Simulation summary

orthorhombic barium indium bismuth fluoride (Ba2InBi2F) in P212121, (012) face by r²SCAN+rVV10 -> surface energy σ 0.58 J/m²
trigonal barium magnesium chloride (Ba2MgCl6) in P-3, (0001) face by r²SCAN+rVV10 -> surface energy σ 0.31 J/m²